Calculated properties

| Formula | Symmetry | Case | Method | Remark | Result |
|---|---|---|---|---|---|
| Ir4Ni4Pd | I4/mmm, no. 139 | - | HSEsol | - | DOS near EF (about ±0.4 eV) 0.524 states/eV per atom; near-EF spin polarization -1.42 %; largest local spin magnetic moment μ_spin 1.042 μ_B; Ir4Ni5–Ir4Pd5 mixing energy (I4/mmm endmembers as reference) -108.4 meV/atom |
| Sc3Pd4Ag | R-3m, no. 166 | W(Sc) center (8-fold site), 1-in-12 replacement | GGA-PBEsol | - | DOS near EF (about ±0.4 eV) 0.636 states/eV per atom |
| HfZr3C2S2 | P3m1, no. 156 | - | BEEF-vdW | - | DOS near EF (about ±0.4 eV) 0.237 states/eV per atom |
| TiAgCuGa | F-43m, no. 216 | - | GGA-PBEsol | - | DOS near EF (about ±0.4 eV) 0.562 states/eV per atom |
| Zr2MoN3 | C2/m, no. 12 | V(N)^{0} center (site 2 of 4), 36-atom simulation cell | HSE | - | DOS near EF (about ±0.4 eV) 0.232 states/eV per atom |
| SrMgGaGe2 | I-4m2, no. 119 | - | r2SCAN+rVV10 | - | DOS near EF (about ±0.4 eV) 0.309 states/eV per atom |
| Ti2TaAg3Al6 | I4mm, no. 107 | Ta(Ag)^{0} center (next to 6 Ag, 2 Al and 4 Ti), 48-atom simulation cell | r2SCAN+rVV10 | - | DOS near EF (about ±0.4 eV) 0.613 states/eV per atom |
| NiCu6Zn | P4/mmm | neutral Zn vacancy, 32-atom cell | AM05 | - | DOS near EF (about ±0.4 eV) 0.394 states/eV per atom |
| NbO | Pm-3m | Ga substituting for Nb, 1 in 12 | HSE | - | DOS near EF (about ±0.4 eV) 0.224 states/eV per atom |
| La2Rh3Ge | R-3m, no. 166 | V(Rh)^{0} center, 24-atom simulation cell | OFR2 | - | DOS near EF (about ±0.4 eV) 0.582 states/eV per atom |
| Hf3Ti2Ge3 | P63/mcm | neutral Ti vacancy, 32-atom cell | v2-sregTM | - | DOS near EF (about ±0.4 eV) 0.596 states/eV per atom |
| CaLa2Cu4Si4 | Immm, no. 71 | - | r²SCAN | - | DOS near EF (about ±0.4 eV) 0.412 states/eV per atom |
| MgIrCu2 | P4/mmm, no. 123 | Mg(Cu)^{0} center, 32-atom simulation cell | r²SCAN | - | DOS near EF (about ±0.4 eV) 0.450 states/eV per atom |
| Fe3GaSi2 | P6/mmm, no. 191 | - | LDA | - | DOS near EF (about ±0.4 eV) 0.675 states/eV per atom; near-EF spin polarization -51.51 %; largest local spin magnetic moment μ_spin 1.351 μ_B; MAE (positive for easy axis) 0.129 meV/atom; magnetocrystalline anisotropy energy per unit volume (positive values favor an easy axis) 1.636 MJ/m³; atomic orbital magnetic moment (most magnetic element) 0.055 μ_B |
| Mg2Rh5GaB2 | P4/mbm, no. 127 | Cl(B) center, 1-in-8 replacement | HISS | - | DOS near EF (about ±0.4 eV) 0.180 states/eV per atom |
| Hf3Rh4In | R-3m, no. 166 | V(Hf)^{0} center (8-fold site), 32-atom simulation cell | HSE | - | DOS near EF (about ±0.4 eV) 0.548 states/eV per atom |
| Y10In3Te3 | P-62m | Se substituting for Te, 1 in 6 | TASK | - | DOS near EF (about ±0.4 eV) 0.565 states/eV per atom |
| Hf4InGeN2 | P-6m2, no. 187 | V(N)^{0} center, 32-atom simulation cell | r²SCAN | - | DOS near EF (about ±0.4 eV) 0.420 states/eV per atom |
| Ca2AgZn3Sn4 | C222, no. 21 | - | LDA | - | DOS near EF (about ±0.4 eV) 0.237 states/eV per atom |
| TiMo3N4 | P63/mmc, no. 194 | C(N) center (next to 6 Mo), 12.5% C substitution | WC | - | DOS near EF (about ±0.4 eV) 0.418 states/eV per atom |
| NbZn2Ga | P4/mmm, no. 123 | V(Ga)^{0} center, 32-atom simulation cell | optB88-vdW | - | DOS near EF (about ±0.4 eV) 0.283 states/eV per atom |
| HfZr2S3Te3 | P1, no. 1 | Cl(S) center (next to 2 Hf and 1 Zr), 1-in-12 replacement | MS1 | - | DOS near EF (about ±0.4 eV) 0.237 states/eV per atom |
| Mg8PdAu2 | Immm, no. 71 | Zn(Mg) center (next to 2 Au, 8 Mg and 2 Pd), 1-in-32 replacement | r²SCAN | - | DOS near EF (about ±0.4 eV) 0.315 states/eV per atom |
| MnNi2Zn | Fm-3m, no. 225 | V(Ni)^{0} center, 32-atom simulation cell | r²SCAN | - | DOS near EF (about ±0.4 eV) 0.366 states/eV per atom; near-EF spin polarization -6.31 %; total spin moment ms of the cell 38.14 μ_B; largest local spin magnetic moment μ_spin 3.817 μ_B |
| LaGa2Ge2 | P-3m1, no. 164 | - | vdW-DF-C09 | - | DOS near EF (about ±0.4 eV) 0.345 states/eV per atom |
| Ni3CuAl2 | P4/mmm | neutral Ni-on-Cu antisite, 24-atom cell | r²SCAN | doubtful: the average over energy may be far from the value at the Fermi level itself, and can even change the other way | DOS near EF (about ±0.4 eV) 0.548 states/eV per atom |
| SbNbSe4 | C2/m, no. 12 | - | LDA | - | DOS near EF (about ±0.4 eV) 0.315 states/eV per atom |
| Pt3Ag5 | R-3m, no. 166 | V(Pt)^{0} center, 32-atom simulation cell | HISS | - | DOS near EF (about ±0.4 eV) 0.302 states/eV per atom |
| Au4Ag2Li3 | C2/m, no. 12 | - | LDA | - | DOS near EF (about ±0.4 eV) 0.251 states/eV per atom |
| Nb2MoSi2 | P4/mbm | Ta substituting for Mo, 1 in 6 | vdW-DF | - | DOS near EF (about ±0.4 eV) 0.625 states/eV per atom |
| NbMoN2 | Pmma, no. 51 | V(N)^{0} center (next to 4 Mo and 2 Nb), 32-atom simulation cell | GGA-PBEsol | - | DOS near EF (about ±0.4 eV) 0.411 states/eV per atom |
| In5N2As3 | Cm | C substituting for N, 1 in 6 | r2SCAN+SOC | - | DOS near EF (about ±0.4 eV) 0.160 states/eV per atom |